{"formula": "ZnBeSiO4", "sg": "R3", "xc": "HSE06 hybrid DFT", "average volume per atom [A^3/atom]": 10.5}